{"compound": "AgAuCu2Sn2", "space_group": "P4/mmm", "system": "2 + 2 superlattice", "method": "DFT-PBEsol", "density of states within about 0.4 eV of the Fermi energy [states/eV per atom]": 0.324}
{"compound": "tetragonal Cu3Se2", "space_group": "P4mm", "method": "DFT-r2SCAN", "density of states within about 0.4 eV of the Fermi energy [states/eV per atom]": 0.466}
{"compound": "monoclinic GaAlNP", "space_group": "Pm", "system": "1/1 SL", "method": "revPBE", "density of states within about 0.4 eV of the Fermi energy [states/eV per atom]": 0.067}
{"compound": "monoclinic VTiGe2Si2", "space_group": "P2", "system": "2/2 SL", "method": "DFT-PBE", "density of states within about 0.4 eV of the Fermi energy [states/eV per atom]": 0.424}